| crystal | case | theory | remark | ⁴⁷Ti isotropic hyperfine coupling constant [MHz] | ⁴⁷Ti anisotropic hyperfine coupling b (A∥ = a + 2b) [MHz] |
|---|---|---|---|---|---|
| anatase TiO$_{2}$ | Cu$_{\mathrm{Ti}}$ center, charge -2, spin 1/2, about C2v symmetry, nucleus: Ti with 6 O at 1.86 to 2.01 Å, 3.71 Å from the atom with the most spin, mean of 2 alike | r²SCAN on HSE06 geometries | hardly checked against measurements for such a metal; in a test radical the isotropic part was over 25% off the all-electron value | -1.88 | -0.49 |